Simulation summary

titanium tin selenide (TiSn4Se10), neutral selenium vacancy (site 5 of 5) in a sheet, supercell size: 30 atoms, reference: pure elements
functional: vdW-DF3-opt1
remark: doubtful: it includes the strain energy of another functional's geometry
formation energy: 0.90 eV

Ti3InS6 [P-3m1], neutral S interstitial, 30-atom cell
functional: r²SCAN+rVV10
remark: doubtful: the cells may differ in a second way, such as a distortion that only some of them made, so their differences needn't come from the stated change
density of states within about 0.4 eV of the Fermi level: 0.349 states/eV per atom

platinum zinc silicide (Pt7ZnSi2) [I4/mmm], neutral zinc-on-platinum antisite (4-fold site), supercell size: 30 atoms, reference: pure elements
functional: r2SCAN
formation energy: 1.19 eV

Y8Ir6CuAu intermetallic [I4/mmm]
functional: BEEF-vdW
density of states within about 0.4 eV of the Fermi level: 0.535 states/eV per atom
energy of mixing from Y4Ir3Au and Y4Ir3Cu in the P4/mmm structure: 0.112 meV/atom

rubidium mercury scandium telluride (RbHg2ScTe4) [I222]
functional: HSE06
volume: 40.9 Å³ per atom

thallium telluride (Tl5Te3) [I4/mcm]
functional: LDA
density of states within about 0.4 eV of the Fermi level: 0.445 states/eV per atom

zirconium niobium antimonide (ZrNbSb) [Pnma], (100) surface, 3.7-Å-thick slab
functional: PBEsol
work function: 3.74 eV

Ga2ScAl3N4P2 [Cm]
functional: PBEsol
formation energy: -0.72 eV per atom

MgZnBi intermetallic, sheet
functional: TASK
work function: 3.72 eV

V2CrCo intermetallic [P4/mmm], neutral cobalt-on-chromium antisite, supercell size: 32 atoms, reference: pure elements
functional: SevenNet-l3i5 (machine-learned potential)
remark: doubtful: it relaxed to a cell whose proportions differ from the given one's by over 8%
formation energy: 0.14 eV

Pt3Ni4 intermetallic [Immm], (010) surface, 3.6-Å-thick slab
functional: WC
computed band gap: 0.00 eV

yttrium oxide (Y4O) [Pm-3m], fluorine-for-oxygen substitution, 1 in every 8 substituted
functional: r²SCAN+D3(BJ)
density of states within about 0.4 eV of the Fermi level: 1.145 states/eV per atom

hafnium titanium tin sulfide (HfTi2SnS8) [P2/m]
functional: r²SCAN+D3(BJ)
lattice constant a: 6.155 Å
lattice constant b: 3.527 Å
lattice constant c: 11.59 Å

HfWSi [Pnma], Zn substituting for Si, 1 in 8
functional: PBEsol
substitution energy: 1.52 eV

uranium nickel arsenide (UNi2As2) [Cmme], aluminum-for-nickel substitution (5-fold site), 1 in every 12 substituted
functional: PBEsol
lattice constant a: 5.897 Å
lattice constant b: 5.884 Å
lattice constant c: 9.040 Å
mean distance from the doped site to its 5 nearest neighbours: 2.466 Å
change in volume per atom: 1.703 %

LaY4Se5 [R-3m], (11-20) surface, 4.0 Å film
functional: PET-OMAD-S (machine-learned potential)
surface energy: 0.89 J/m²

nickel nitride [P6_322]
functional: PBEsol+DMFT
largest lasting moment of a d shell in the paramagnet: 0.093 μB
largest instantaneous moment of a d shell: 1.073 μB
mass enhancement of the quasiparticles: 1.536

cadmium mercury sulfide (CdHg11S12) [Pm]
functional: PBEsol
mean distance from Cd to its 4 nearest neighbours: 2.533 Å
mean distance from Hg to its 4 nearest neighbours: 2.550 Å

NiCu2Zn3 [P-3m1], neutral Zn vacancy (next to 5 Cu and 3 Ni), 36-atom cell, from the pure elements
functional: r2SCAN
remark: doubtful
formation energy: 1.61 eV

V4MoPt5 intermetallic [P4/mmm]
functional: MACE-MPA-0 (machine-learned potential)
remark: without LO-TO splitting
highest zone-center phonon frequency: 253 cm⁻¹

Al3In2P3Sb2(11-20) surface [R3m], 4.2-Å-thick slab
functional: HSE06
remark: doubtful: it includes the strain energy of another functional's geometry
surface energy: 0.44 J/m²

orthorhombic calcium zirconate, tantalum-for-calcium substitution, dopant: Ta, 12.5%
functional: HSE06
lattice constant a: 5.756 Å
lattice constant b: 8.035 Å
lattice constant c: 5.528 Å
change in volume per atom: -0.488 %

NbWMo3 intermetallic [I4mm]
functional: PBEsol
volume: 15.8 Å³ per atom

lithium orthotantalate [C2/m], neutral tantalum vacancy, supercell size: 48 atoms, reference: pure elements
functional: PBEsol
formation energy: 16.41 eV

spinel zinc gallate, rhenium-for-gallium substitution, dopant: Re, 6.25%
functional: LDA
remark: doubtful: the moment doesn't fit the electron count, so bands are partly filled on this k-mesh
computed widest gap near the Fermi level: 2.343 eV
computed gap between filled and empty levels: 0.000 eV

Y2Rh3Au [R-3m], neutral Y-on-Au antisite, 24-atom cell, from the pure elements
functional: PET-OMAD-S (machine-learned potential)
formation energy: 1.16 eV

scandium palladium phosphide (ScPd7P2) [I4/mmm], neutral phosphorus vacancy, supercell size: 30 atoms, reference: pure elements
functional: N12
remark: doubtful: it includes the strain energy of another functional's geometry
formation energy: 2.25 eV

lutetium copper arsenide (LuCuAs2) [P4/nmm], (100) surface, 5.7-Å-thick slab
functional: r2SCAN
work function: 4.60 eV

cesium lithium cadmium oxide (CsLiCd3O4) [Cm], (010) surface, 7.5-Å-thick slab
functional: PBEsol
surface energy: 0.72 J/m²

ThRuSi3 [I4mm]
functional: HSEsol
density of states within about 0.4 eV of the Fermi level: 0.283 states/eV per atom

Cs2Rb4Au6Sb3As [Pm]
functional: N12
remark: doubtful
mean electron effective mass: 0.31 electron masses

PoSn(110) surface [F-43m], 7.6-Å-thick slab
functional: PBEsol
surface energy: 0.15 J/m²